When the conversion of adsorbed CH<sub>3</sub>N(C)CH<sub>2</sub>CNCH<sub>2</sub> and adsorbed oxygen into adsorbed CH<sub>3</sub>N(C)CH<sub>2</sub>CNCH and adsorbed OH on Ni(111) is calculated with rev-vdW-DF2 (remark: not checked against measurements), the reaction energy (each species adsorbed separately) is 0.16 eV.

When the reaction Cl* + H* → HCl(g) (recombinative desorption) at the two atoms of one dimer (Si-Cl and C-H) on otherwise bare Si(001)-(2×1) (2.36 nm² surface cell) is calculated with r2SCAN+rVV10 (remark: not checked against measurements), the reaction energy (to the separated products) is 3.15 eV, the reaction energy (to the adsorbed products, before desorption) is 2.89 eV and the desorption energy of the gaseous product is 0.25 eV.

When the isomerization of adsorbed cyclo[BBB] to adsorbed open-chain BBB on the (110) surface of molybdenum is calculated with optB88-vdW//rev-vdW-DF2 (remark: not checked against measurements), the reaction energy (each species adsorbed separately) is -0.92 eV.

When the reaction O-H* + SiH3(NiPr2) → O-SiH2(NiPr2)* + H2 (SiH3(NiPr2) = (diisopropylamino)silane) on methyl-terminated amorphous SiO<sub>2</sub> with residual OH (2.8 Si-CH<sub>3</sub> and 1.4 OH per nm²), a model of SiOCH (1.45 nm² supercell) is calculated with rev-vdW-DF2//r2SCAN+rVV10 (remark: not checked against measurements; one patch of a glass that a learned potential made; the slab may have a lower form), the reaction energy (from the separated reactants to the adsorbed products) is -1.58 eV, the reaction energy (from the separated reactants to the separated products) is -1.53 eV and the desorption energy of the gaseous product is 0.05 eV.

When the elementary step SiH<sub>2</sub>CH<sub>3</sub>* + * → CH<sub>3</sub>* + SiH<sub>2</sub>* on Si-terminated Mo<sub>3</sub>Si(110) is calculated with rev-vdW-DF2 (remark: not checked against measurements), the reaction energy (each species adsorbed separately) is 0.25 eV.

When the reaction RuH(PF2)(PF3)2* → RuH(PF2)(PF3)* + PF3* on Ru(0001) is calculated with r2SCAN+rVV10//rev-vdW-DF2 (remark: this method puts whole depositions too far uphill), the reaction energy (each species adsorbed separately) is -0.09 eV.

We ran RPBE//r2SCAN+rVV10 on the reaction AlMe2(OiPr) → C5H12AlO* + H* (by C-H scission, with the H going to the surface's N; AlMe2(OiPr) = isopropoxodimethylaluminium) on bare TiN(100) (1.16 nm² cell) (remark: not checked against measurements) and found that its reaction energy (from the separated reactants to the adsorbed products) is 0.82 eV.

When the reaction MoCp2H2 → MoC10H10* + H* + H* (in which further bonds part too; MoCp2H2 = bis(cyclopentadienyl)dihydridomolybdenum) on pristine W(110) (1.13 nm² supercell) is calculated with r2SCAN+rVV10 (remark: not checked against measurements; other bonds change too; the path is probably at a poor site), the reaction energy (from the separated reactants to the adsorbed products) is -4.50 eV.

When CH<sub>4</sub>* → CH<sub>3</sub>* + H* on Ir(211) is calculated with optB88-vdW//rev-vdW-DF2 (remark: not checked against measurements), the reaction energy (each species adsorbed separately) is -0.68 eV.

When CH<sub>3</sub>N(CH<sub>2</sub>)CH<sub>2</sub>O* → CH<sub>3</sub>N(CH<sub>2</sub>)CH<sub>2</sub>* + O* on Cu(111) is calculated with optB88-vdW//rev-vdW-DF2 (remark: not checked against measurements), the reaction energy (each species adsorbed separately) is 0.57 eV.

When C<sub>2</sub>H<sub>2</sub>* dissociation to 2 CH* on Rh(111) pre-covered with 4.0 C atoms/nm² (surface cell area 1.01 nm²) is calculated with r2SCAN+rVV10//rev-vdW-DF2 (remark: not checked against measurements; the slab's lower magnetic state isn't used), the reaction energy (each species adsorbed separately) is -0.24 eV.

We ran optB88-vdW//rev-vdW-DF2 on the reaction CH* → C* + H* on Si-terminated hexagonal MoSi2(10-11) (remark: not checked against measurements) and found that its reaction energy (each species adsorbed separately) is 0.15 eV.